Simulation summary

With GGA-PBEsol, we obtain for VAg3 (I4/mmm) (remark: not the ground state) a formation energy of 0.35 eV/atom.
With HSE06 hybrid DFT, we obtain for Ba6MgZn2In3 (Immm) a formation energy of -0.30 eV/atom.
Calculations on Ca5Ga4Pb (P4/mmm) with DFT-LDA yield a formation energy of -0.52 eV/atom.
Calculations on Pb2TcO4 (I4/mmm) with r2SCAN meta-GGA yield a formation energy of -1.33 eV/atom.
Calculations on Li2Pb2Se3 (C2/m) with optB88-vdW yield a formation energy of -0.91 eV/atom.
With HSE06 hybrid DFT, we obtain for Fe2Co2Ni5Au3 (Cm) (remark: doubtful: it includes the strain energy of another functional's geometry) a formation energy of -0.06 eV/atom.
Calculations on La4BiAs2Te (P2/m) with r2SCAN meta-GGA yield a formation energy of -1.75 eV/atom.
With r2SCAN meta-GGA, we obtain for GeSiC3 (Imm2) a formation energy of 0.49 eV/atom.
With MACE-MPA-0 (machine-learned potential), we obtain for KCd2Hg2As3 (R-3m) a formation energy of -0.15 eV/atom.
With r2SCAN-L, we obtain for Hf4TeS (Amm2) (remark: doubtful: it includes the strain energy of another functional's geometry) a formation energy of -0.73 eV/atom.
With SevenNet-0 (machine-learned potential), we obtain for CaGdSeS (P4mm) (remark: not the ground state) a formation energy of -1.97 eV/atom.
With r2SCAN meta-GGA, we obtain for K3SiF7 (P4/mbm) a formation energy of -3.33 eV/atom.